First-principles data

| compound | space group | case | method | result |
|---|---|---|---|---|
| Al3Ga4ScN8 | Pm | [100] axis strained by -3%, remaining dimensions unchanged | r2SCAN | effective mass of electrons 0.27 m_e |
| beta-Si3N4 | P63/m | -2.4% biaxial strain in the (10-10) plane | PBE+D3(BJ) | strain-induced change in total energy 18.78 meV per atom; mean in-plane stress σ∥ (positive = tensile) -12.09 GPa |
| Cr2PAs | Pmn21 | - | PBE | lattice constant a 3.149 Å; b-axis lattice constant 5.535 Å; length of lattice vector c 6.079 Å; mass per unit volume 6.579 g/cm3; average nearest-neighbour interatomic distance 2.335 Å; smallest first-neighbour distance of phosphorus 2.293 Å |
| W3MoTe8 | - | freestanding sheet | LAK | effective mass of electrons 0.34 m_e |
| SnTi5N6 | C2/m | (001) biaxial strain, ε = +3% | GFN1-xTB (tight binding) | volume 9 Å^3/atom |
| Nb2S3Se | P-3m1 | P-3m1 atomic arrangement with 20% mixed pairs | PBE+D3(BJ) | ΔE relative to the P3m1 ordered structure (20% unlike pairs) 0.464 meV per atom |
| Pt4SiGe3 | Pm | (001) biaxial strain, ε = +1% | optB88-vdW | average DOS within approximately ±0.2 eV of the Fermi level 0.272 states/eV per atom; strain-induced change in total energy 1.996 meV per atom; mean in-plane stress σ∥ (positive = tensile) 1.803 GPa |
| In3AlO6 | R3 | - | MACE-MPA-0 (machine-learned potential) | Voigt–Reuss–Hill shear modulus 75.54 GPa; Hill-averaged Young's modulus 196.6 GPa; stiffness matrix element C11 295.7 GPa; stiffness matrix element C12 138.8 GPa; stiffness matrix element C13 100.5 GPa; stiffness matrix element C33 234.3 GPa |